Calculated properties

Task: estimate the PBEsol on r2SCAN geometries result for osmium diffusion by exchange with a vacancy in hafnium carbide (HfC) (space group #225) (substituting for Hf, as a complex with a vacant Hf site) (remark: the same calculation in r2SCAN missed its lab check; a lower path may be missing).
Answer: extrinsic diffusion activation energy (fixed vacancy concentration) 4.17 eV